[PET-OMat-S (machine-learned potential)] rhombohedral Hf3VFe8 intermetallic (#160): ΔE_f = -0.25 eV atom⁻¹
[PET-OMat-S (machine-learned potential)] rhombohedral RuNi3Cu3Al intermetallic (#160) (remark: without LO-TO splitting): top zone-centre optical mode = 322 cm^-1
[LDA] UMn2 (Cmcm): density of states N(E) averaged over approximately E_F ± 0.4 eV = 1.564 states/eV per atom
[rSCAN] Ba2BiTaO6 (R-3), at 6 GPa: electron band mass = 0.51 m₀
[r2SCAN+SOC] orthorhombic Nb3Ta2W3 intermetallic (#71): ΔE_f = -0.02 eV atom⁻¹
[PET-OMAD-S (machine-learned potential)] tetragonal B1 Cu1 Hg1 Te4 Zn1 (#82): shear modulus (VRH average) = 23.60 GPa, VRH Young's modulus = 62.21 GPa, elastic stiffness coefficient c11 = 79.87 GPa, elastic stiffness coefficient c12 = 49.00 GPa, elastic stiffness coefficient c13 = 46.34 GPa, elastic stiffness coefficient c33 = 71.52 GPa
[rev-vdW-DF2] tetragonal Bi1 O1 S2 Sb1 (#129) (remark: without LO-TO splitting): top zone-centre optical mode = 467 cm^-1
[PBEsol] MgNi2O4 (I41/a), no spin: density of states N(E) averaged over approximately E_F ± 0.4 eV = 0.962 states/eV per atom, relative energy E_rel (FM-initialized state taken as zero) = 135.3 meV per Ni atom
[AK13] trigonal Cs1 F6 K1 Te1 (#149): median photon energy of the optical transitions = 9.245 eV
[r2SCAN] orthorhombic Au3Cu3Ga2 intermetallic (#47): ΔE_f = -0.07 eV atom⁻¹
[r2SCAN] orthorhombic FeCoNi14 intermetallic (#38): net magnetic moment μ = 0.95 μ_B/atom
[WC] cubic Nb6GaSn intermetallic (#200): density of states N(E) averaged over approximately E_F ± 0.2 eV = 1.539 states/eV per atom